Q: What does r2SCAN with spin–orbit coupling give for hexagonal Rb3Os2Br9 (P63/mmc)?
A: The spin splitting ΔE_VB is 0.00 meV, the valence-band spin-splitting coefficient α is 0.00 eV Å, the conduction-band spin splitting Δ_c is 0.00 meV and the spin-splitting parameter α of the conduction band is 0.00 eV Å.

Task: estimate the r2SCAN with spin–orbit coupling result for orthorhombic YBi2TaO7 (Imma).
Answer: spin splitting ΔE_VB 0.00 meV, valence-band spin-splitting coefficient α 0.00 eV Å, conduction-band spin splitting Δ_c 0.00 meV and spin-splitting parameter α of the conduction band 0.00 eV Å

Q: What does r2SCAN with spin–orbit coupling give for orthorhombic CsPaWO6 (Imma)?
A: The spin splitting ΔE_VB is 0.00 meV, the valence-band spin-splitting coefficient α is 0.00 eV Å, the conduction-band spin splitting Δ_c is 0.00 meV and the spin-splitting parameter α of the conduction band is 0.00 eV Å.

Q: What does r2SCAN with spin–orbit coupling give for Al5P3S3 (Pmm2)?
A: The spin splitting ΔE_VB is 0.00 meV and the conduction-band spin splitting Δ_c is 0.00 meV.